Computed values

We ran PBEsol on MgBeTe2 (I-42d) (carriers: holes, per-atom: 0.1) and found that its superconducting transition temperature at a doping of 0.1 holes per atom is 2.8 K, its superconducting critical temperature Tc at a hole doping of 0.1 per atom (anisotropic theory) is 2.8 K, its λep (hole-doped, 0.1 h⁺/atom) is 0.65 and its logarithmic average phonon frequency ω_log at 0.1 holes per atom is 10.7 meV.
When ZnTe (F-43m) (carriers: holes, per-atom: 0.1) is calculated with PBEsol, the superconducting transition temperature at a doping of 0.1 holes per atom is 0.0 K, the superconducting critical temperature Tc at a hole doping of 0.1 per atom (anisotropic theory) is 0.0 K, the λep (hole-doped, 0.1 h⁺/atom) is 0.26 and the logarithmic average phonon frequency ω_log at 0.1 holes per atom is 9.3 meV.
When MgCd3S4 (P-43m) (carriers: holes, per-atom: 0.1) is calculated with PBEsol, the superconducting transition temperature at a doping of 0.1 holes per atom is 0.0 K, the superconducting critical temperature Tc at a hole doping of 0.1 per atom (anisotropic theory) is 0.0 K, the λep (hole-doped, 0.1 h⁺/atom) is 0.21 and the logarithmic average phonon frequency ω_log at 0.1 holes per atom is 10.0 meV.
When Al2GeSe (I-42d) (carriers: holes, per-atom: 0.1) is calculated with PBEsol, the superconducting transition temperature at a doping of 0.1 holes per atom is 13.5 K, the superconducting critical temperature Tc at a hole doping of 0.1 per atom (anisotropic theory) is 14.5 K, the λep (hole-doped, 0.1 h⁺/atom) is 1.48 and the logarithmic average phonon frequency ω_log at 0.1 holes per atom is 9.5 meV.